Calculated properties

crystal & space group & case & method & remark & result \\
\hline
W2Ga2Al7 & C2/m, monoclinic & (010) surface plane, 4.1 Å thin film & r2SCAN & - & E_surf 1.52 J/m² \\
α-PbO2-type SnO2 & - & point defect Cd_Sn, substituted fraction x = 1/8 & PBEsol & - & total spin magnetic moment of the cell 2 μ_B; highest spin moment of any atom 0.249 μ_B \\
In4Bi3SbS8 & R-3m, rhombohedral & - & AM05 & doubtful: it includes the strain energy of another functional's geometry & mixing energy relative to InBiS2 and InSbS2 in the R-3m structure -0.789 meV atom⁻¹ \\
Sc3HfCu2 & P4/mmm, tetragonal & (110) surface plane, 6.8 Å thin film & HSE06 & - & E_vac − EF 3.33 eV \\
Ca3Ta3WN8 & R-3m, rhombohedral & point defect C_N (6-fold site), substituted fraction x = 1/16 & HSE06 & - & DOS near EF (about ±0.4 eV) 0.282 states/eV per atom \\
HfZrO4 & I41md, tetragonal & point defect V_O⁰ (site 3 of 5), 48 atoms/cell & HSE06 & - & calculated largest energy gap near the Fermi level 3.322 eV; calculated electronic gap between occupied and empty levels 2.145 eV \\
Sr3Pd4Sn7 & P-1, triclinic & point defect Ag_Pd (5-fold site), substituted fraction x = 1/8 & HSE06 & - & DOS near EF (about ±0.4 eV) 0.378 states/eV per atom \\
ScCr2Ga4 & I4/mmm, tetragonal & - & HSE06 & - & DOS near EF (about ±0.2 eV) 0.296 states/eV per atom; degree of spin polarisation around EF -20.40 %; highest spin moment of any atom 3.382 μ_B \\
BaV2F12 & P1, triclinic & - & vdW-DF & doubtful: it includes the strain energy of another functional's geometry & E_form -3.21 eV atom⁻¹ \\
In3P2Sb & Cm, monoclinic & point defect Ga_In (site 1 of 6), substituted fraction x = 1/18 & HSE06 & - & calculated electronic gap between occupied and empty levels 0.080 eV \\
La8Ge5Sn & I-4, tetragonal & point defect As_Ge (site 1 of 2), substituted fraction x = 1/10 & PBEsol & - & substitution energy E_sub -1.27 eV \\
Mg6Si2SO & C2/m, monoclinic & - & revTPSS & doubtful: it includes the strain energy of another functional's geometry & mixing energy relative to Mg3SiO and Mg3SiS in the Imma structure 37.45 meV atom⁻¹ \\
Ca2Pt3Sn & R-3m, rhombohedral & - & r2SCAN & - & DOS near EF (about ±0.4 eV) 0.419 states/eV per atom \\
YPd3Au4 & I4/mmm, tetragonal & - & MACE-MPA-0 (machine-learned potential) & - & elastic modulus C44 54.30 GPa; Poisson's ratio (Hill) 0.373; polycrystalline longitudinal elastic wave velocity vl 3.469 km/s; transverse sound velocity vt of the polycrystalline aggregate 1.560 km/s; elastic-constant Debye temperature TD 200.5 K \\
Cd3Zn2SSe4 & Cm, monoclinic & point defect V_Cd⁰ (next to 3 S and 1 Se), relative to the pure elements, supercell of 30 atoms & HSE06 & doubtful: it includes the strain energy of another functional's geometry & formation enthalpy 4.66 eV \\
Ag2B2SSe3 & P1, triclinic & - & evGW0@PBEsol & - & calculated Eg 2.48 eV \\
Ga2AlAsSe3 & Cm, monoclinic & (010) surface plane, 3.9 Å thin film & PBEsol & - & calculated Eg 2.44 eV \\
Sc3Ru3BP2 & P-62m & (10-10) surface, 5.6 Å film & HSE12s & doubtful: it includes the strain energy of another functional's geometry & E_surf 2.35 J/m² \\
InGaSSe & Cm, monoclinic & sheet, 3-layer & r2SCAN+D3(BJ) & - & energy of cleavage 0.38 J/m² \\
Ta2Ge & I4/mcm, tetragonal & - & HISS & - & DOS near EF (about ±0.2 eV) 0.436 states/eV per atom \\
PtCu & I41/amd, tetragonal & point defect V_Pt⁰, 32 atoms/cell & HSE06 & - & DOS near EF (about ±0.4 eV) 0.442 states/eV per atom \\
Li2CuRhO4 & P2/m & neutral Li-on-Rh antisite, 32-atom cell & AM05 & - & DOS near EF (about ±0.4 eV) 0.587 states/eV per atom; total spin magnetic moment of the cell 0.026 μ_B; highest spin moment of any atom 0.038 μ_B \\
AgPbSeF & P4/nmm, tetragonal & (100) surface plane, 4.1 Å thin film & r2SCAN & - & EA 2.99 eV \\
RhCo & P4mm, tetragonal & (110) surface plane, 3.7 Å thin film & PBEsol & - & E_surf 2.75 J/m² \\